First-principles data

Formula, Space group, Method, Theoretical maximum gap around the Fermi energy [eV], Theoretical occupied-unoccupied gap [eV]
tetragonal B2 N1 P1, #115, PBE+D3, 0.589, 0.589